{"compound": "(100)-oriented molybdenum with 10.1 × 10¹⁴ nitrogen atoms/cm² added to its bare surface", "system": "recoil ejection of Mo from the surface, 0 K, 0.79 nm² cell, one trajectory: Mo kicked outward along the normal with 7.634 eV, 9 Mo-Mo and 4 Mo-N bonds to the surface, 0.25 Å below the topmost atom", "method": "r²SCAN molecular dynamics", "m(Mo) within the atomic spheres at t = 14.73 fs [μB]": 2.00, "m(Mo) within the atomic spheres at t = 27.81 fs [μB]": 2.88, "m(Mo) within the atomic spheres at t = 47.46 fs [μB]": 3.66, "m(Mo) within the atomic spheres at t = 69.92 fs [μB]": 4.18, "m(Mo) within the atomic spheres at t = 97.99 fs [μB]": 4.40, "m(Mo) within the atomic spheres at t = 131.67 fs [μB]": 4.49}